r2SCAN+rVV10 gives ordered Mg0.25Cd0.75S [P-43m] a mass-specific isochoric heat capacity at 298 K of 0.372 J/(g K).
r2SCAN+rVV10 gives Ba2ClP7 [P2_1/m] a mass-specific isochoric heat capacity at 298 K of 0.416 J/(g K).
DFT (r2SCAN) predicts that H2O5Sr3V2 [Immm] has a mass-specific isochoric heat capacity at 298 K of 0.491 J/(g K).
DFT (r2SCAN) gives CuGeNd3S7 [P6_3] a mass-specific isochoric heat capacity at 298 K of 0.344 J/(g K).